DFT results

Calculations on gaseous Rh(MeCp)2 (name: bis(methylcyclopentadienyl)rhodium) with r2SCAN-D4//ωB97X-D3(BJ) (remark: not checked against measurements; a ground state's spin is unsure) yield an adiabatic electron affinity of 0.14 eV and an E(neutral) − E(anion) at the anion's equilibrium geometry of 0.78 eV.
Calculations on gaseous TiCp(NH2) (name: amido(cyclopentadienyl)titanium) with r2SCAN-D4//ωB97X-D3(BJ) (remark: not checked against measurements; a ground state's spin is unsure; more diffuse functions might bind the anion more; the ion is at best metastable) yield an adiabatic electron affinity of 0.05 eV and an E(neutral) − E(anion) at the anion's equilibrium geometry of 0.12 eV.